Calculated properties

| formula | space group | functional | result |
|---|---|---|---|
| CuCeSrTe₃ | Cmcm, No. 63 | r2SCAN+rVV10 | mean energy of the filled tellurium 5s states measured from the valence band edge -11.11 eV; occupation n_5p per Te atom 4.8; mean energy of the filled tellurium 5p states measured from the valence band edge -2.71 eV |
| Bi₆PbMg₈ | R-3, No. 148 | r2SCAN+rVV10 | mean energy of the filled bismuth 6p states measured from the valence band edge -2.25 eV |